Calculated properties

r2SCAN predicts that ThNiPN (space group P4/nmm) (remark: metallic, and in good metals electrons carry most of the heat) has a Debye mean of the sound speeds of 2.76 km/s, a highest sound speed in any direction of 5.38 km/s, a lowest sound speed in any direction of 2.16 km/s, an acoustic impedance of a polycrystal of 39.7 MRayl and a least lattice thermal conductivity at 300 K by Cahill's model of 0.77 W/(m K).
PBEsol gives SrNi2GeP (space group P4/nmm) (remark: metallic, and in good metals electrons carry most of the heat) a Debye mean of the sound speeds of 3.09 km/s, a highest sound speed in any direction of 5.46 km/s, a lowest sound speed in any direction of 2.15 km/s, an acoustic impedance of a polycrystal of 30.7 MRayl and a least lattice thermal conductivity at 300 K by Cahill's model of 0.83 W/(m K).
r2SCAN gives Rb2NiP2 (space group Cmcm) a Debye mean of the sound speeds of 2.14 km/s, a highest sound speed in any direction of 3.93 km/s, a lowest sound speed in any direction of 1.45 km/s, an acoustic impedance of a polycrystal of 12.4 MRayl and a least lattice thermal conductivity at 300 K by Cahill's model of 0.44 W/(m K).
PBE gives NaLiAu2P2 (space group P-3m1) (remark: metallic, and in good metals electrons carry most of the heat) a Debye mean of the sound speeds of 1.55 km/s, a highest sound speed in any direction of 4.53 km/s, a lowest sound speed in any direction of 1.02 km/s, an acoustic impedance of a polycrystal of 21.6 MRayl and a least lattice thermal conductivity at 300 K by Cahill's model of 0.45 W/(m K).
r²SCAN+rVV10 predicts that TaO2Cl (space group Cmcm) has a Debye mean of the sound speeds of 2.27 km/s, a highest sound speed in any direction of 8.12 km/s, a lowest sound speed in any direction of 1.38 km/s, an acoustic impedance of a polycrystal of 28.6 MRayl and a least lattice thermal conductivity at 300 K by Cahill's model of 0.78 W/(m K).
r²SCAN+rVV10 gives SrP2O4F4 (space group C2/c) a Debye mean of the sound speeds of 3.35 km/s, a highest sound speed in any direction of 7.41 km/s, a lowest sound speed in any direction of 2.26 km/s, an acoustic impedance of a polycrystal of 20.6 MRayl and a least lattice thermal conductivity at 300 K by Cahill's model of 1.09 W/(m K).
PBE gives Th3Si5 (space group P-62m) (remark: metallic, and in good metals electrons carry most of the heat) a Debye mean of the sound speeds of 3.26 km/s, a highest sound speed in any direction of 5.46 km/s, a lowest sound speed in any direction of 2.43 km/s, an acoustic impedance of a polycrystal of 39.1 MRayl and a least lattice thermal conductivity at 300 K by Cahill's model of 0.72 W/(m K).
r2SCAN gives BaZn2(PO4)2 (space group P321) a Debye mean of the sound speeds of 2.54 km/s, a highest sound speed in any direction of 5.43 km/s, a lowest sound speed in any direction of 2.03 km/s, an acoustic impedance of a polycrystal of 20.0 MRayl and a least lattice thermal conductivity at 300 K by Cahill's model of 0.79 W/(m K).